Simulation summary

Compound	Space group	Theory	Lowest ω_opt(Γ) (< 0 if imaginary) [cm^-1]
Ti₂In₂N	R3̄m, #166	PET-OMAD-S (machine-learned potential)	81.72
Sc₂ZrAl₅	I4/mmm, #139	DFT (PBEsol)	155.2